Compound; Space group; System; Theory; Result
InSe3; P1, no. 1; bismuth substitutional on selenium (Bi_Se) (site 6 of 6), dopant: Bi, 2.78%; DFT (LDA); "cell spin magnetic moment 1 μB; maximum spin magnetic moment on a single atom 0.292 μB"
Pb2Ag5O6; P-31m, no. 162; neutral interstitial boron (B_i), vs. pure elements, 26 atoms/cell; DFT (PBEsol); E_form -3.15 eV